O diffusing interstitially in Rh [Fm3̄m, No. 225] (highest-energy TS for 3D migration, O neighbors: 3 Rh) was studied in r²SCAN, where its shortest O-Rh distance equals 1.89 Å, its distance of O from the nearest ideal Rh site equals 1.58 Å and its length of O's hop equals 1.65 Å.